First-principles data

* Sc3SeTe2 (C2/m): DFT-r2SCAN volume 24.0 Å^3/atom
* Ru8GeSi7 (P4/mmm): optB88-vdW DOS within ~0.4 eV of E_F 0.178 states/eV per atom
* B2 NiAl (Pm-3m), V substituting for Ni, 1 in 16: DFT-r2SCAN substitutional energy 1.86 eV
* K3Cu2O4 (Cmcm): DFT-HSE06 (remark: doubtful) theoretical largest spacing between adjacent energy levels near the Fermi level 1.826 eV
* YGa6 (P4/nbm), neutral Y-on-Ga antisite (5-fold site), 28-atom cell: HISS DOS within ~0.4 eV of E_F 0.257 states/eV per atom
* MgCdZnSe3 (11-20) surface (P3m1), thickness t = 10.4 Å: rSCAN VBM depth below vacuum 6.10 eV
* Si6C5Ge (Pm), neutral C vacancy (site 4 of 5), 24-atom cell, from the pure elements: DFT-PBEsol formation energy 2.77 eV
* MgCd2ZnTe4 (R3m), P dopant on a Te site (next to 1 Cd and 3 Zn), substitution level 1/16: DFT-r2SCAN lattice constant a 4.481 Å, unit-cell parameter c 44.71 Å, doped-site bond distance d_avg, averaged over the 4 nearest neighbours 2.413 Å, relative variation of the volume per atom -2.304 %